First-principles data

Within r²SCAN+rVV10, LiIn(IO3)4 [P-1] is found to have a formation energy from the elements of -0.77 eV per atom. Within r2SCAN, As4 Ge1 Si1 Zn2 [I4̄, #82] (at 600 K) is found to have a cubic anharmonic force as a percentage of the harmonic force at classical thermal displacements of 23, a four-phonon share of heat-carrying phonon scattering in per cent of 17 and a percent of lattice heat conduction due to interband phonon tunneling of 2. Within r2SCAN, CaMgSnO4 [Imma] is found to have a √⟨u_a²⟩ of Ca at 298 K of 0.081 angstrom, a Ca rms displacement from equilibrium along b, ⟨u_b²⟩^(1/2), at 298 K of 0.082 angstrom, a root mean square atomic displacement (Ca, ∥ c, 298 K) of 0.080 angstrom, a √⟨u_a²⟩ of Mg at 298 K of 0.081 angstrom, a Mg rms displacement from equilibrium along b, ⟨u_b²⟩^(1/2), at 298 K of 0.082 angstrom and a root mean square atomic displacement (Mg, ∥ c, 298 K) of 0.082 angstrom. Within r²SCAN+U, Fe1 O6 Pd1 Pt2 [Cmmm, #65] (at 600 K) is found to have a median mean free path Λ of thermal energy carriers of 49 nm, a median heat-carrier speed of 3.1 km s⁻¹ and a median relaxation time of heat-carrying phonons of 12 ps.